Computed values

cubic NaLaRuH6 (sodium lanthanum ruthenium hydride) [F-43m, #216]
functional: GGA-PBEsol
cell parameter a: 7.217 Å
density: 4.753 g cm⁻³
nearest-neighbor distance averaged over all atoms: 1.895 Å

rocksalt indium phosphide, -1% biaxial strain in the (001) plane
functional: GFN1-xTB (tight binding)
E_strain: 3.430 meV per atom
⟨σ∥⟩ (tension positive): -2.957 GPa

orthorhombic Ta-Cu-Al compound TaCuAl [Imma, #74]
functional: GGA-PBEsol
formation energy per atom: -0.28 eV per atom

hexagonal Ni6CuGe (nickel copper germanide) [P-6m2, #187], +1% uniaxial strain along [1-100]
functional: GGA-PBEsol
mean lateral strain ε_lat: -0.332 %

Nb2NiBi [P21/m], -0.5% biaxial strain in the (010) plane
functional: r²SCAN
cell parameter a: 6.012 Å
lattice constant b: 3.721 Å
unit-cell parameter c: 6.805 Å
density: 10.33 g cm⁻³
nearest-neighbor distance averaged over all atoms: 2.601 Å
minimum first-shell distance around Ni: 2.567 Å

tantalum disulfide (TaS2), nanosheet, +2.4% uniaxial strain in its plane, at right angles to a shortest lattice vector
functional: DFT-LDA
DOS near EF (about ±0.2 eV): 0.816 states/eV per atom

tetragonal LiAg2SbTe4 [I-42m, #121]
functional: MACE-MPA-0 (machine-learned potential)
GH: 7.24 GPa
Young's modulus E in the Hill approximation: 19.88 GPa
elastic tensor component C11: 31.31 GPa
elastic tensor component C12: 22.81 GPa
elastic tensor component C13: 23.78 GPa
elastic tensor component C33: 33.06 GPa

tetragonal Cs2CuBiCl6 (cesium copper bismuth chloride) [I4/mmm, #139], on the lattice of Cs2CuAuCl6
functional: GGA-PBEsol
elastic tensor component C33: 39.32 GPa
elastic tensor component C44: 11.81 GPa
Poisson's ratio (Hill): 0.334
polycrystalline P-wave velocity: 3.549 km s⁻¹
vt (polycrystal): 1.772 km s⁻¹
Debye temperature from elastic wave velocities: 197.5 K

monoclinic Mg-Y-Co compound Mg3Y2Co2 [C2/m, #12]
functional: BEEF-vdW
DOS near EF (about ±0.2 eV): 0.764 states/eV per atom

Y3O2 [R-3m]
functional: GGA-PBEsol
bulk modulus B: 103 GPa

Ti3MoAl2 [P4/mmm]
functional: GGA-PBEsol
DOS near EF (about ±0.2 eV): 0.657 states/eV per atom

UIr3B2 [P6/mmm], +0.5% uniaxial strain along [0001]
functional: GGA-PBEsol
lowest ω_opt(Γ) (< 0 if imaginary): 75.11 cm-1

hexagonal Sc-Fe compound ScFe5 [P6/mmm, #191], +4.5% shear strain between [1-100] and [11-20]
functional: MS-B86bl
DOS near EF (about ±0.2 eV): 0.869 states/eV per atom
spin polarization near EF: 0.38 %
maximum local spin moment: 2.474 Bohr magnetons

orthorhombic Ti-Al compound TiAl2 [Pmmn, #59], -0.75% biaxial strain in the (001) plane
functional: PET-OMAD-S (machine-learned potential)
E_strain: 1.048 meV per atom
⟨σ∥⟩ (tension positive): -1.379 GPa

L12 InAg3, +1.2% uniaxial strain along [110]
functional: HSE
calculated bandgap: 0.00 eV

orthorhombic Fe3Se (iron selenide) [Cmcm, #63]
functional: GGA-PBEsol
lowest ω_opt(Γ) (< 0 if imaginary): 81.98 cm-1

orthorhombic CuS2TaO7 [Cmcm, #63]
functional: rev-vdW-DF2
V/N: 13.1 Å^3/atom

tetragonal cadmium silicon phosphide (CdSiP2) [I-42d, #122], -2.4% uniaxial strain along [110]
functional: r2SCAN0+SOC
calculated bandgap: 2.89 eV
experimental value: unstrained CdSiP2 (chalcopyrite, I-42d): band gap 2.2 eV (298 K)

rhombohedral Y-Zr-Ti-Ni compound YZrTiNi9 [R3m, #160], -1% biaxial strain in the (0001) plane
functional: r²SCAN
strain perpendicular to the (0001) plane: 0.767 %

TaW5Mo4 [P4/mmm]
functional: r2SCAN-L
remark: doubtful
DOS near EF (about ±0.2 eV): 0.537 states/eV per atom

monoclinic americium(II) iodide (AmI2) [P2_1/c, #14]
functional: EV93
magnetic moment per atom: 2.33 Bohr magnetons per atom

V2Fe2Co3 [R3m]
functional: GGA-PBEsol
V/N: 11.3 Å^3/atom

tetragonal PuSbTe [P4/nmm, #129]
functional: r²SCAN
DOS near EF (about ±0.2 eV): 0.368 states/eV per atom
spin polarization near EF: 52.36 %
maximum local spin moment: 5.052 Bohr magnetons

rhombohedral Ga7As5Sb2 [R3m, #160]
functional: r²SCAN
V/N: 24.5 Å^3/atom

CaGaF5 [Immm]
functional: GGA-PBEsol
formation energy per atom: -3.17 eV per atom

In3GaSe4 [P3m1], -2.4% uniaxial strain along [11-20], other dimensions held
functional: rev-vdW-DF2
calculated bandgap: 0.30 eV

orthorhombic Hf2TiCrN4 (hafnium titanium chromium nitride) [Imma, #74], Imma order with 62% unlike pairs
functional: MACE-MPA-0 (machine-learned potential)
formation energy per atom: -1.41 eV per atom

rhombohedral BiAlO3 (bismuth aluminum oxide) [R-3c, #167]
functional: MACE-MPA-0+D3(BJ) (machine-learned potential)
formation energy per atom: -2.32 eV per atom

hexagonal titanium monosulfide (TiS) [P6_3/mmc, #194], at 3 GPa
functional: HSE
remark: doubtful: the average over energy may be far from the value at the Fermi level itself, and can even change the other way
DOS near EF (about ±0.2 eV): 0.337 states/eV per atom

ZnGa2S4 [Fd-3m]
functional: TASK
average electron effective mass: 0.40 m0

cubic V-Pd compound VPd3 [Pm-3m, #221], +4.5% uniaxial strain along [001], other dimensions held
functional: TPSS
calculated bandgap: 0.00 eV

orthorhombic Ca-Sc-Al compound CaScAl4 [Pmma, #51]
functional: r²SCAN
formation energy per atom: -0.42 eV per atom